First-principles data

| crystal | space group | case | functional | remark | result |
|---|---|---|---|---|---|
| gaseous Cu(acac)(NH3) | - | acac: acetylacetonato | PBE0-D3(BJ) | - | dipole moment 3.82 D; HOMO energy -5.03 eV; calculated HOMO-LUMO gap 4.25 eV; zero-point energy 396.7 kJ/mol; standard entropy at 298 K 454 J/(mol K); harmonic wavenumber of the strongest infrared band 1662 cm-1 |
| Cu | Fm-3m | Ti on Cu's site at the 1/2⟨110⟩ 60° dislocation, b = 1/2⟨110⟩, line direction ⟨110⟩, slip plane (111), defect spacing of 7.6 Å along the line | DFT-PBEsol | - | distance from Ti to its nearest atom (at the core) 2.5 Å; Löwdin charge of Ti (at the core) -0.08 e; distance of its best site from the core's centre 3.5 Å; excess Voronoi volume of its best site in the clean core 5.9 % |
| gaseous Ga(SiH3)3 | - | name: tris(silyl)gallium | ωB97M-V//ωB97X-D3(BJ) | not checked against measurements | vertical ionization energy 9.05 eV; adiabatic ionization energy 8.20 eV; vertical electron affinity 1.11 eV; adiabatic electron affinity 1.42 eV; anion vertical detachment energy 1.94 eV |
| gaseous PtH(SiH3)(CH3)2(CO) | - | - | ωB97X-D3(BJ) | - | dipole moment 1.13 D |
| Cl-terminated m-HfO2(-111) (9.2 Cl nm⁻²) | - | reaction Hf* + 4 Cl* + 4 C2H6(g) → Hf vacancy + Hf(C2H5)4(g) + 4 HCl(g) at a top Hf atom (originally bonded to 4 O and 3 Cl), cell area 1.31 nm² | HSE06-D3(BJ)//r²SCAN+rVV10 | r2SCAN+rVV10 missed its lab check on which materials etch; includes the strain of a crowded layer; may include a rearrangement of the surface | overall reaction energy per atom removed 11.06 eV |
| amorphous Ga-Zn oxide (Ga:Zn = 1:5) | - | O atom (bonded to 4 Zn; 1.99 Å from the defect) at interstitial H (charge -1; as a hydroxyl; nearest metals Zn at 2.3 Å, Zn at 2.4 Å, Ga at 2.5 Å, Zn at 2.5 Å and Zn at 2.6 Å) | DFT-r2SCAN | such values missed their lab check; a learned potential made the glass; it may ionize in a larger cell; metals trap two of the electrons, and in HSE06 such forms are almost never as stable as charge +1; includes a lasting rearrangement of the glass | quadrupole coupling C_Q of ¹⁷O -1.61 MHz; field-gradient asymmetry η 0.70 |
| gaseous FeH(CO)3 | - | name: tricarbonylhydridoiron | binary-encounter-Bethe (BEB) theory on Hartree-Fock orbitals with an ωB97M-V threshold | not checked against measurements; Hartree-Fock's electronic state may differ from DFT's | total electron-impact ionization cross section at 50 eV 8.94 Å²; total electron-impact ionization cross section at 70 eV 10.2 Å²; total electron-impact ionization cross section at 100 eV 10.6 Å²; total electron-impact ionization cross section at 200 eV 9.42 Å²; total electron-impact ionization cross section at 500 eV 6.11 Å²; total electron-impact ionization cross section at 1000 eV 3.87 Å² |
| bare Mo(110) | - | reaction MoO2Cl2 → MoO2Cl* + Cl* at a full inhibitor layer of (dimethylamino)trimethylsilane (bound by SiMe3(NMe2) → SiC5H14N* + ½ H2; 2.0 per nm²), less one molecule per cell,, 1.54 nm² cell, gas at 10 Pa | transition-state theory on optB88-vdW//r²SCAN+rVV10 | not checked against measurements; with estimated vibrations | log10 of the forward rate per site in s⁻¹, ignoring the reverse reaction (400 °C) 4.2 |
| O-bound H⁺ at the 180° DW on (100) in o-ZrO2 (Pca2_1) | - | 3-coordinate O site, defect at (0.25, 0.75, 0.25) of the nonpolar prototype cell, charge state +1, one per 51 Å² of a wall that preserves the tetragonal pattern and polar-layer registry | HSE06 on r²SCAN+rVV10 geometries | not checked against measurements; uncorrected for its images' field, which can attract the wall | size of its energy difference between the two domains 0.008 eV |
| 3C-SiC | F-43m | platinum incorporated on the carbon sublattice, q = +1, 1 unpaired spin | HSE06 (partly with r²SCAN force constants) + T-matrix | not checked against measurements; the defect's scattering is probably a little low; a weak resonance can come from the cell's size; leaves out scattering by the defect's spin or reorientation; from a small supercell, whose images affect the defect strongly | resonant phonon-scattering frequency 2.6 THz |
| adsorbate-free buckled-dimer Si(100)-p(2×2) surface | - | one impact of a neutral 35 eV Ar atom, normal incidence, impact parameters 1.79 Å to top-layer Si and 0.84 Å to Si at depth 1.4 Å, slab at 0 K, depth measured from the topmost host atom, positive inward | r²SCAN molecular dynamics | one trajectory, not a mean | gain in potential energy (at 31.9 fs) 11.69 eV; gain in potential energy (at 33.2 fs) 11.65 eV; gain in potential energy (at 81.6 fs) 18.26 eV; gain in potential energy (at 210.7 fs) 21.27 eV; gain in potential energy (at 303.7 fs) 18.96 eV; gain in potential energy (at 387.7 fs) 17.96 eV |
| t-phase ZrO2 (P42/nmc) with 6.25% Sc (cation-site basis) and 1.56% compensating O vacancies (O-site basis) | - | coherent with the (111) plane of the polar phase at +3% biaxial strain, in its own most stable orientation, one SQS supercell (Zr30Sc2O63) | DFT (LDA) | not checked against measurements; the tetragonal cell is distorted, and is tetragonal only on average | mean optical permittivity 5.40 |
| Pt | Fm-3m | in shear on (111) along [11-2], other stresses relaxed | DFT-r2SCAN | a lower, probably false magnetic state was set aside; run without spin, though a magnetic state lies lower at the highest stress | volume change (at 1.4% shear strain) 0.0 %; volume change (at 2.4% shear strain) 0.0 %; volume change (at 3% shear strain) 0.0 %; volume change (at 3.5% shear strain) 0.1 %; volume change (at 4.4% shear strain) 0.1 %; volume change (at 5.2% shear strain) 0.1 % |
| amorphous In-Ga-Zn oxide (In:Ga:Zn = 1:1:2) | - | In atom (bonded to 6 O; 3.64 Å from the defect) at an O vacancy holding one H (charge -1; as H on metal; the missing O was bonded to 2 In and 2 Zn; nearest metals In at 1.7 Å, Zn at 1.9 Å, Zn at 2.0 Å, Zn at 2.6 Å and Zn at 3.3 Å) | LAK on r²SCAN geometries | such values missed their lab check, which had only other elements; a learned potential made the glass; it may ionize in a larger cell; metals trap two of the electrons, and in HSE06 such forms are almost never as stable as charge +1; includes a lasting rearrangement of the glass | quadrupole coupling C_Q of ¹¹⁵In 138 MHz |
| gaseous Mo(NtBu)2Me2⁺ | - | doublet, cation of: bis(tert-butylimido)dimethylmolybdenum | ωB97X-D3(BJ) | - | zero-point energy 8.809 eV |
| adlayer of IrCp on Ir(111) | - | A = 1.61 nm² | r²SCAN+rVV10//rev-vdW-DF2 | not checked against measurements | mean formation energy per adsorbate (0.6 per nm², against Ir(s), CH4(g) and H2(g)) 5.34 eV; mean formation energy per adsorbate (1.2 per nm², against Ir(s), CH4(g) and H2(g)) 5.45 eV; mean formation energy per adsorbate (1.9 per nm², against Ir(s), CH4(g) and H2(g)) 5.53 eV; mean formation energy per adsorbate (2.5 per nm², against Ir(s), CH4(g) and H2(g)) 5.61 eV; mean formation energy per adsorbate (3.1 per nm², against Ir(s), CH4(g) and H2(g)) 5.63 eV; mean formation energy per adsorbate (3.7 per nm², against Ir(s), CH4(g) and H2(g)) 5.77 eV |
| gas-phase reaction [ScEt3]2 → 2 ScEt3 | - | - | a collision-limit estimate on ωB97M(2)//PBE0-D3(BJ) | not checked against measurements | log10 of an upper bound on the high-pressure rate constant in s⁻¹ (200 °C) -2.5; log10 of an upper bound on the high-pressure rate constant in s⁻¹ (300 °C) 1.4; log10 of an upper bound on the high-pressure rate constant in s⁻¹ (400 °C) 4.1 |
| gas-phase reaction Nb(NMe2)5 → Nb(NMe2)4 + NMe2 | - | - | ωB97M(2)//PBE0-D3(BJ) | not checked against measurements | bond dissociation enthalpy at 298 K 232.8 kJ/mol |
| gaseous RuF3(OH) | - | name: trifluoro(hydroxo)ruthenium | CCSD(T)//ωB97X-D3(BJ) | not checked against measurements; a ground state's spin is unsure | vertical ionization energy 11.86 eV; adiabatic ionization energy 10.61 eV; vertical electron affinity 3.73 eV; adiabatic electron affinity 4.07 eV |
| gas-phase reaction Zr(vinyl)(OMe)3 → ZrH(OMe)3 + C2H2 | - | - | r²SCAN-D4//PBE0-D3(BJ) | not checked against measurements | reaction enthalpy at 298 K 189.2 kJ/mol |
| Heusler LiAg2In | - | - | DFT-PBEsol | not checked against measurements | squared Drude plasma energy 68.1 eV² |
| the gas-phase ion-pair formation e⁻ + Ru(Me-amd)(CO) → Ru(CO)⁺ + Me-amd⁻ + e⁻ | - | Me-amd: N,N'-dimethylacetamidinato | r²SCAN-D4//ωB97X-D3(BJ) | not checked against measurements | thermochemical threshold energy at 0 K 9.59 eV |
| interstitial N2 in an amorphous In–Ga–Zn oxide with atomic ratio In:Ga:Zn = 10:1:1 | - | at a site beside a void where it rests at charge 0 as an N2 molecule, with N bonded to Zn at 2.47 Å, and N bonded to In at 2.63 Å, Fermi level at the conduction band minimum, against N2 gas | HISS | a learned potential made the glass; not checked against measurements; without dispersion; one site in one model | formation energy (charge 0) 1.10 eV |
| SF6/NiAl(110), clean surface | - | molecular adsorption, coverage 1.08 nm⁻² | r²SCAN+rVV10 | at best metastable, as a reacted form is lower in r2SCAN+rVV10 | net Bader charge on the adsorbate -0.05 e; work function change on adsorption -0.08 eV |
| gas-phase dissociative electron attachment e⁻ + CoCp(CO)(PH3) → Co(CO)(PH3) + Cp⁻ | - | - | B2GP-PLYP-D3(BJ)//ωB97X-D3(BJ) | not checked against measurements; spin-contaminated | thermochemical threshold energy at 0 K 1.89 eV |
| amorphous In-Ga-Zn oxide (In:Ga:Zn = 2:1:1) | - | In atom (with a share of the trapped electrons; neighbours O at 2.14, 2.28 and 2.31 Å; nearest metal In at 3.00 Å; 2.92 Å from the defect) at an O vacancy holding one H (charge -1; as H on metal; the missing O was bonded to 4 In; nearest metals In at 1.9 Å, In at 2.4 Å, In at 2.7 Å, In at 2.9 Å and In at 3.5 Å) | HSE06 ΔSCF on r²SCAN geometries | not checked against measurements; a learned potential made the glass; it may ionize in a larger cell; metals trap two of the electrons, and in HSE06 such forms are almost never as stable as charge +1; without the cell's charged background, about 0.2 eV higher per unit of positive charge | core-level In 3d binding-energy shift (relative to its element's mean in the defect-free film) -0.87 eV |
| ZrO2:(Ga,Ta) in the polar Pca2₁ phase, on 6.25% and 6.25% of cation sites respectively | - | relaxed lattice parameters and positions (zero stress), one Zr28Ga2Ta2O64 SQS, no configurational averaging | DFT (LDA) | not checked against measurements | calculated band gap (counting any defect levels) 3.68 eV |
| wurtzite AlN(0001) film sandwiched between Ti-terminated TiC(111) electrodes under short-circuit conditions | - | 8 cation planes thick, rock-salt TiC strained to fit the film, abrupt single-domain model, at the interface that the polarization points toward | r²SCAN+rVV10 | not checked against measurements; the film reconstructed here | areal density of contacts from the film's Al to the electrode's Ti 36.0 per nm²; shortest length of contacts from the film's Al to the electrode's Ti 2.95 Å; mean length of contacts from the film's Al to the electrode's Ti 2.95 Å |
| α-As2Se3 | - | ruthenium in an interstitial position | DFT-HSE06 | a lower state may be missing; a charge may not be stable; this method missed its lab check on levels | zero phonon line (hole capture at charge 0) 1.06 eV; relaxation energy (hole capture at charge 0) 0.79 eV |
| gas-phase reaction CH3CH(CH3)NCH2 → CH3CHCH3 + CH2N | - | - | RPBE//PBE0-D3(BJ) | not checked against measurements | reaction enthalpy at 298 K 255.1 kJ/mol |
| amorphous InGaZnO4 with a low mass density of 5.24 g cm⁻³ | - | Zn atom (bonded to 4 O; to 5 O without the defect; 2.55 Å from the defect) at an O vacancy holding one H (charge -1; as H on metal; the missing O was bonded to 2 In and 1 Zn; nearest metals In at 1.6 Å, In at 1.8 Å, Zn at 2.2 Å, Zn at 2.6 Å and In at 3.4 Å) | DFT-r2SCAN | not checked against measurements; a learned potential made the glass; metals trap two of the electrons, and in HSE06 such forms are almost never as stable as charge +1; without the cell's charged background, about 0.2 eV higher per unit of positive charge; with the core hole its sign may differ | initial-state Zn 1s binding-energy shift (relative to its element's mean in the defect-free film) -0.14 eV; initial-state Zn 1s binding-energy shift (relative to the same atom without the defect) 0.41 eV |
| the gas-phase ion-pair formation e⁻ + MoI3 → MoI2⁺ + I⁻ + e⁻ | - | - | B2GP-PLYP-D3(BJ)//ωB97X-D3(BJ) | not checked against measurements | thermochemical threshold energy at 0 K 7.82 eV |